crystal	space group	method	result	measured
V2MoO8	Pmn21	HSE06	calculated least direct gap 2.99 eV	-
orthorhombic BiSbSe3	Pnma	HSE06	calculated least direct gap 1.42 eV	-
antifluorite Na2S	Fm-3m	HSE06	calculated least direct gap 3.53 eV	-
Li2PbCl6	#162	HSE06	calculated least direct gap 1.95 eV	-
Pt3B12S8	#166	HSE06	calculated least direct gap 0.83 eV	-
ordered BSe0.5S0.5	#12	HSE06	calculated least direct gap 2.91 eV	-
BiSiI	#156	HSE06	calculated least direct gap 0.75 eV	-
NaBiO3	#161	HSE06	calculated least direct gap 1.41 eV; density 7.16 g/cm³	NaBiO3 (R-3): density 6.5 g/cm³ (given as relative density)